Ra6ThO8 (Fm-3m, cubic); r2SCAN shifted to the HSE06 gap; direct absorption edge (α = 10 μm⁻¹) 4.58 eV; direct contribution to the absorption coefficient at 589 nm 0.00 per μm; limiting efficiency of a 0.5-micrometre-thick solar cell based on the direct absorption spectrum 0.3 %
Sr2ScAsO6 (Fm-3m); r2SCAN shifted to the HSE06 gap; direct absorption edge (α = 10 μm⁻¹) 6.60 eV; direct contribution to the absorption coefficient at 589 nm 0.00 per μm; limiting efficiency of a 0.5-micrometre-thick solar cell based on the direct absorption spectrum 0.0 %